DFT results

GAM gives Mg substituting for Sc in ScCu2O4 (space group C2/c) (1 in 4) a spin polarization P close to the Fermi level of 13.63 %, a total magnetic moment per cell of 1.583 μB and a maximum local spin moment of 0.291 μB. DFT-PBEsol predicts that a (11-20)-oriented SrCaAg2As2 surface (space group P-3m1, trigonal) (8.9 Å thick) has a specific surface energy of 0.82 J m⁻².